monoclinic BaY4Si5O17 in P2_1/m, potassium-for-barium substitution, in the growth that favours it most by r²SCAN with HSE06 band edges (remark: further charges may be stable) -> energy of formation for net charge 0 with the electron chemical potential at the VBM 1.10 eV, energy of formation for net charge -1 with the electron chemical potential at the VBM 2.68 eV
tetragonal ordered CuIn0.5Al0.5S2 in I-4, sulfur monovacancy, in the growth that favours it most by r²SCAN with HSE06 band edges -> energy of formation for net charge 0 with the electron chemical potential at the VBM 1.65 eV, energy of formation for net charge -1 with the electron chemical potential at the VBM 3.82 eV, energy of formation for net charge -2 with the electron chemical potential at the VBM 5.94 eV
SrSc2(SeO3)4 in P-1, Mg on Sc's site, site 1b at 0 0 0.5, in the growth that favours it most by r²SCAN with HSE06 band edges (remark: further charges may be stable) -> energy of formation for net charge -1 with the electron chemical potential at the VBM 2.32 eV
Al4SbAs3 in P-43m, Sb vacancy, in the growth that favours it most by r²SCAN+rVV10 with HSE06 band edges (remark: further charges may be stable) -> energy of formation for net charge +3 with the electron chemical potential at the VBM 2.28 eV, energy of formation for net charge +2 with the electron chemical potential at the VBM 2.27 eV, energy of formation for net charge +1 with the electron chemical potential at the VBM 2.23 eV, energy of formation for net charge 0 with the electron chemical potential at the VBM 3.18 eV, energy of formation for net charge -1 with the electron chemical potential at the VBM 4.11 eV, energy of formation for net charge -2 with the electron chemical potential at the VBM 6.15 eV